DFT results

| compound | space group | case | functional | remark | result |
|---|---|---|---|---|---|
| 1T-ZrTe2 | - | Ta incorporated on the Zr sublattice (Ta_Zr), 1 of 9 replaced | rev-vdW-DF2 | - | density of states within about 0.4 eV of the Fermi energy 0.399 states/eV per atom |
| HfPdCuIn | F-43m | - | mTASK | - | density of states within about 0.4 eV of the Fermi energy 0.346 states/eV per atom |
| ZrRu6P4 | P-6m2 | - | N12 | - | density of states within about 0.4 eV of the Fermi energy 0.407 states/eV per atom |
| VMnFeCo | F-43m | Ni incorporated on the Mn sublattice (Ni_Mn), 1 of 8 replaced | r2SCAN meta-GGA | doubtful | density of states within about 0.4 eV of the Fermi energy 0.458 states/eV per atom; spin polarization around the Fermi energy 21.07 %; total spin moment per cell 38.79 μB; maximum local spin moment 3.191 μB |